First-principles data

Crystal  Symmetry  System  Method  Remark  Magnetization M [μ_B/atom]
FeTlKRbO₄  No. 82  -  PBEsol0  not the ground state  0.6
CuNi₂(0 0 1) slab  No. 141  20.9 Å slab  r²SCAN  -  0.4
Ni₄Pt₂Co  No. 12  -  HISS  -  0.9
Ni₇Fe₂(0001) slab  No. 162  6.0 Å slab  optB88-vdW  -  1.1
Cu₄Co  -  slab model of the (0001) surface, ≈10-Å-thick layer, film plane {111} in the underlying cubic frame  GGA-PBEsol  -  0.3
Ni₃PdFe  No. 2  -  r2SCAN-L  -  1.0
Co₃Fe(112̄0) slab  No. 166  4.9 Å slab  r²SCAN  -  2.1
Hg₅Mn₂  -  slab model of the (100) surface, ~10 Å thick, outermost Hg replaced by Au  r²SCAN  -  1.2